LAK on r2SCAN geometries run on amorphous InGaZnO4, O atom (bonded to 3 In and 1 Zn; 3.51 Å from the defect) at an O vacancy holding two H (charge 0; as two H on metals; the missing O was bonded to 1 In and 2 Ga; nearest metals Ga at 2.0 Å, Ga at 2.0 Å, In at 2.4 Å, Zn at 2.9 Å and Zn at 3.0 Å) (remark: such values missed their lab check; a learned potential made the glass) finished: ¹⁷O C_Q = -2.98 MHz